BiIn$_{2}$LaO$_{6}$ [Pmn2$_{1}$, no. 31] by LAK (remark: doubtful: it includes the strain energy of another functional's geometry) => energy of mixing from BiInO3 and LaInO3 in the Pnma structure 5.889 meV/atom